{"formula": "a-InGaZnO₄ (cooling rate 3 K/ps)", "case": "O atom (bonded to 3 In and 1 Ga; to 2 In and 1 Ga without the defect; 2.46 Å from the defect) at an O vacancy holding one H (charge -1; as H on metal; the missing O was bonded to 2 In and 1 Ga; nearest metals Ga at 1.5 Å, In at 1.8 Å, In at 2.3 Å, Zn at 3.1 Å and Zn at 3.2 Å)", "xc": "r2SCAN", "remark": "such values missed their lab check; a learned potential made the glass; it may ionize in a larger cell; metals trap two of the electrons, and in HSE06 such forms are almost never as stable as charge +1", "electric quadrupole coupling constant C_Q of the O-17 nucleus [MHz]": 3.71, "EFG tensor asymmetry": 0.83}
{"formula": "a-GaZnO (Ga:Zn = 1:1)", "case": "Ga atom (with a share of the trapped electrons; neighbours O at 1.88, 1.90 and 1.98 Å; nearest metal Zn at 2.33 Å; 4.4 Å from the defect) at interstitial H (charge -1; as a hydroxyl; nearest metals Zn at 2.3 Å, Ga at 2.3 Å, Ga at 2.5 Å, Ga at 3.2 Å and Zn at 3.3 Å)", "xc": "LAK ΔSCF on r2SCAN geometries", "remark": "not checked against measurements; a learned potential made the glass; it may ionize in a larger cell; metals trap two of the electrons, and in HSE06 such forms are almost never as stable as charge +1; includes a lasting rearrangement of the glass; without the cell's charged background, about 0.2 eV higher per unit of positive charge", "ΔE_B(Ga 2p) with respect to the pristine-film Ga average [eV]": -0.96}